Simulation summary

* P at the Σ3(112)[1-10] symmetric tilt GB in fcc Rh, solute concentration per unit boundary area: 1.41 nm⁻²: RPBE (remark: the same calculation in r2SCAN missed its lab check) ΔE_seg of the lowest-energy segregation site vs. the most stable bulk Rh site (negative = favourable) -1.40 eV